* Hg1 Pb2 S6 Sn3 (P3̄1m, trigonal): DFT (LDA) N(E) within ~0.4 eV of EF 0.201 states/eV per atom, maximum phonon frequency at Γ (simulation cell) 227.7 cm-1
* As3 Hf2 Mg2 P1 (Pm, monoclinic): DFT-PBEsol N(E) within ~0.4 eV of EF 0.203 states/eV per atom, G_VRH 46.86 GPa, Young's modulus E in the Hill approximation 119.3 GPa, maximum phonon frequency at Γ (simulation cell) 280.9 cm-1, ΔH_mix relative to MgHfAs₂ (R3̄m) and MgHfP₂ (R3̄m) 2.830 meV per atom, Poisson's ratio (Hill) 0.273
* Ca2O2Br2Cl (Cm): DFT-r2SCAN N(E) within ~0.4 eV of EF 0.371 states/eV per atom, maximum phonon frequency at Γ (simulation cell) 1092 cm-1
* In2 N1 P4 Sc3 (Cm, monoclinic): DFT-r2SCAN N(E) within ~0.4 eV of EF 0.162 states/eV per atom
* Nb3 O8 W1 (Pm3̄m, cubic), +1.6% uniaxial strain along [111]: DFT-r2SCAN N(E) within ~0.4 eV of EF 1.089 states/eV per atom, E_strained − E_unstrained 0.929 meV per atom, uniaxial stress σ (positive in tension) 2.387 GPa
* Rh1 Ru3 Sn8 (P422, tetragonal), -1% biaxial strain in the (100) plane: DFT-r2SCAN N(E) within ~0.4 eV of EF 0.528 states/eV per atom, E_strained − E_unstrained 3.164 meV per atom, mean biaxial stress (tension positive) -2.585 GPa
* B1 indium monoarsenide: DFT-PBEsol N(E) within ~0.4 eV of EF 0.494 states/eV per atom
* Bi1 O12 Y6 (R3̄, rhombohedral), -4.5% biaxial strain in the (11-20) plane, other dimensions held: DFT-HSE06 N(E) within ~0.4 eV of EF 0.303 states/eV per atom, E_strained − E_unstrained 65.07 meV per atom, mean biaxial stress (tension positive) -18.95 GPa
* Zr3TiSe2Te6 (P2/m): mBEEF N(E) within ~0.4 eV of EF 0.290 states/eV per atom
* La3Zn2 (I4/mmm): WC N(E) within ~0.4 eV of EF 1.106 states/eV per atom
* La4SnS3 (I4/mmm): DFT-HSE06 N(E) within ~0.4 eV of EF 0.346 states/eV per atom, G_VRH 40.67 GPa, Young's modulus E in the Hill approximation 102.3 GPa, C11 165.2 GPa, C12 19.53 GPa, C13 21.10 GPa
* C6 Hf1 Ta5 (P3̄m1, trigonal): DFT-HSE06 N(E) within ~0.4 eV of EF 0.241 states/eV per atom